Simulation summary

Calculations on Ag4SbSe5 (I4/m) with DFT (r2SCAN) yield a V/N of 21.7 Å³/atom.
With r2SCAN+rVV10, we obtain for ZnIn2SnAs4 (I-42m, No. 121) a V/N of 26.5 Å³/atom.
Calculations on Rb4LiI5 (R-3m, No. 166) with r2SCAN+rVV10 yield a V/N of 43.8 Å³/atom.
Calculations on Sr2Ag4Al3 (Fmmm, No. 69) with DFT (r2SCAN) yield a V/N of 21.6 Å³/atom.
With DFT (r2SCAN), we obtain for LaMgPtAl (Amm2, No. 38) a V/N of 22.0 Å³/atom.
With DFT (r2SCAN), we obtain for Ni7Sn (P-6m2, No. 187) a V/N of 11.6 Å³/atom.
Calculations on LaMg2Zn (F-43m, No. 216) with DFT (r2SCAN) yield a V/N of 23.9 Å³/atom.
Calculations on Na2BaSnO4 (I-42m, No. 121) with DFT (r2SCAN) yield a V/N of 16.0 Å³/atom.
With DFT (r2SCAN), we obtain for Ni5Ru (Cmmm, No. 65) a V/N of 11.2 Å³/atom.
With r2SCAN+rVV10, we obtain for Tl3PmSb2S6 (C2/m, No. 12) a V/N of 26.1 Å³/atom.
Calculations on CaPt2In7 (I4/mmm, No. 139) with DFT (r2SCAN) yield a V/N of 23.2 Å³/atom.
With DFT (r2SCAN), we obtain for Nb2OsB2 (P4/mnc) a V/N of 11.9 Å³/atom.
With r2SCAN+rVV10, we obtain for CuC2N3 (Cmcm) a V/N of 12.7 Å³/atom.
With DFT (r2SCAN), we obtain for ZrCoRu2B (P4/mmm, No. 123) a V/N of 13.2 Å³/atom.
Calculations on Tl3Cd2NiF9 (P-3m1, No. 164) with r2SCAN+U yield a V/N of 15.8 Å³/atom.
Calculations on FrPu2Cl7 (Cmmm, No. 65) with r2SCAN+U yield a V/N of 33.8 Å³/atom.